DFT results

## orthorhombic ordered PbSe0.4Te0.6 (Immm)
PET-OMat-S (machine-learned potential) results
volume: 33.2 Å³/atom

## triclinic C10H10Cl2HgN6O2 (P-1)
PET-OMAD-S+D3(BJ) (machine-learned potential) results
lowest zone-centre optic mode frequency (negative when imaginary): 17.78 1/cm

## trigonal Ni2CoCuIn2 (P3m1), +3% biaxial strain in the (0001) plane, other dimensions held
DFT (r2SCAN) results
density of states within about 0.2 eV of the Fermi energy: 0.462 states/eV per atom
spin polarization P close to the Fermi level: -10.31 %
largest on-site spin moment: 1.557 μB

## tetragonal TiMo7 (P4/mmm)
DFT (PBEsol) results
volume: 15.2 Å³/atom

## NaCl-type neptunium monophosphide
MACE-MPA-0 (machine-learned potential) results
formation energy from the elements: -0.90 eV atom⁻¹

## trigonal Hf2ZrSn2Se10 (P-3m1), -2% biaxial strain in the (0001) plane
PET-MAD-S 1.6+D3(BJ) (machine-learned potential) results
strain energy: 8.714 meV per atom
half-trace of the in-plane stress tensor (compression negative): -2.788 GPa

## monoclinic I2Br (C2), +1% uniaxial strain along [100], other dimensions held
DD-r²SCANH results
remark: doubtful: differences from other cells or methods may come from unequal k-meshes, smearings or other settings
calculated Eg^dir: 2.518 eV

## monoclinic tungsten diarsenide (C2/m)
DFT (PBEsol) results
density of states within about 0.2 eV of the Fermi energy: 0.392 states/eV per atom

## 1T-platinum disulfide, +3% biaxial strain in the (10-10) plane, other dimensions held
DFT-LDA results
strain energy: 15.95 meV per atom
half-trace of the in-plane stress tensor (compression negative): 4.720 GPa

## monoclinic In2Hf2O7 (C2/m)
DFT (r2SCAN) results
volume: 15.0 Å³/atom

## cubic Sc2Ni6B (Fm-3m), +0.8% uniaxial strain along [110]
PET-OMat-S (machine-learned potential) results
strain energy: 0.256 meV per atom
applied uniaxial stress (σ > 0 for tension): 0.777 GPa

## monoclinic WSSe (Cm)
GFN1-xTB (tight binding) results
remark: doubtful: it relaxed to a cell whose proportions differ from the given one's by over 8%
volume: 17.7 Å³/atom